Formula & Case & Functional & Remark & Result \\
\hline
Si(100)-(2×1) with coadsorbed OH and H (one pair per dimer, all OH along one edge of the dimer row) & band of the rock of CH3 bonded to Si (mixed with the antisymmetric Si-C stretch of CH3 bonded to Si; the 3rd highest in wavenumber of 3 such; 3 modes per cell) at the reacting site after the step O-H* + SiMe3(NMe2) → O-SiMe3* + HNMe2, simulation cell of 1.2 nm² & rev-vdW-DF2 & the product may have lower forms & harmonic wavenumber (intensity-weighted mean) 673 cm-1 \\
α-cristobalite SiO$_2$(101) surface with 4.9 single silanol groups per nm² & gain peak (mostly the O-H stretch of weakly hydrogen-bonded OH bonded to Si; the lower in wavenumber of 2 such) in the infrared difference spectrum (after less before, reacting groups only, field normal to the surface, 20 cm-1 line width) of the step Hf-O-H* + ZrCl4 → Hf-O-ZrCl3* + HCl (earlier: HfCl4 binds at O-H and loses Cl as HCl, then H2O replaces the grafted group's Cl with OH, releasing HCl (three times)), simulation cell of 1.6 nm² & r2SCAN+rVV10 & such values missed their lab check in r2SCAN+rVV10; the product may have lower forms & harmonic wavenumber 3634 cm-1 \\